NiAl2 (Fm-3m), on the lattice of RhAl2 / DFT-PBEsol / lowest Γ-point phonon frequency excluding acoustic modes (imaginary reported as negative): 227.4 cm^-1
YGaAl2N4 (Pmm2) / DFT-PBEsol (remark: doubtful: the gap is so narrow that the bands may be inverted) / electron effective mass m*: 0.32 m_e
K2NaCl3 (I4/mmm) / HSE06@PBE / calculated lowest direct bandgap: 6.147 eV
AlBAsSb (R3m), under biaxial strain of +1.5% in the (0001) plane / PBE+D3(BJ) / N(E) within ~0.2 eV of EF: 0.160 states/eV per atom / Fermi velocity averaged over the Fermi surface: 3.772 10⁵ m/s / strain energy per atom: 2.751 meV atom⁻¹ / mean biaxial stress (tension positive): 1.536 GPa
matlockite-type BaFCl (P4/nmm), at 2 GPa / DFT-r2SCAN / cell parameter a: 4.343 Å / c lattice constant: 7.139 Å / volumetric mass density: 4.729 g/cm3 / mean NN distance: 2.803 Å / minimum first-shell coordination distance d_min of Cl: 3.160 Å / maximum first-shell bond length around chlorine: 3.316 Å; vs measured: BaFCl (tetragonal, P4/nmm) at ambient pressure: density = 4.51 g/cm³ (291 K); BaFCl (PbFCl type, P4/nmm) at ambient pressure: a = 4.394 Å
ordered Ba0.5Sr0.5HfO3 (P4/mmm), +1.2% shear deformation between [110] and [001] / DFT-PBEsol / calculated lowest direct bandgap: 3.783 eV
InGaPAs (R3m), +1.5% biaxial strain in the (0001) plane, other dimensions held / PET-MAD-S 1.6 (machine-learned potential) / lowest Γ-point phonon frequency excluding acoustic modes (imaginary reported as negative): 61.80 cm^-1
MgSnO2 (Imma), +1% uniaxial strain along [010] / DFT (LDA) / strain energy per atom: 1.070 meV atom⁻¹ / uniaxial stress (+ tensile, − compressive): 2.134 GPa
Gd2NCl2I (Pbcn) / PBE+U / volume: 28.2 Å^3/atom
MnPdP2O7 (C2/c) / PBE+U / maximum local spin moment: 4.650 Bohr magnetons
cubic SrRuO3 / DFT-PBE (remark: not the ground state) / magnetization M: 0.42 Bohr magnetons per atom; vs measured: SrRuO3 (orthorhombic perovskite, Pnma): saturation moment per atom = 0.28 μB
ordered YSc1.5In0.5N3 (Cm) / PET-OMat-S (machine-learned potential) / volume: 12.9 Å^3/atom